compound  space group  method  average net Bader charge per Sc atom [e]  average net Bader charge per Ru atom [e]  average net Bader charge per Pd atom [e]  average net Bader charge per In atom [e]
Sc3Ru2PdIn3  P-62m  DFT-r2SCAN  1.53  -1.58  -1.13  -0.10